r2SCAN gives NbZrB2 in Amm2 a square root of the Fermi-surface average of v_F² of 5.40 10⁵ m/s, an intraband plasma frequency for a-axis polarisation of 6.41 eV, an ωp (E ∥ b) of 3.52 eV and an ωp (E ∥ c) of 3.25 eV.
r2SCAN predicts that Zn3Ag in P-6m2 has a square root of the Fermi-surface average of v_F² of 12.99 10⁵ m/s, an intraband plasma frequency for a-axis polarisation of 8.16 eV, an ωp (E ∥ b) of 8.16 eV and an ωp (E ∥ c) of 8.32 eV.
r2SCAN gives V3Ti in Cmmm a square root of the Fermi-surface average of v_F² of 2.69 10⁵ m/s, an intraband plasma frequency for a-axis polarisation of 4.63 eV, an ωp (E ∥ b) of 4.46 eV and an ωp (E ∥ c) of 3.11 eV.
r2SCAN predicts that Ni4SnAs3 in Imm2 has a square root of the Fermi-surface average of v_F² of 6.25 10⁵ m/s, an intraband plasma frequency for a-axis polarisation of 5.69 eV, an ωp (E ∥ b) of 4.65 eV and an ωp (E ∥ c) of 5.35 eV.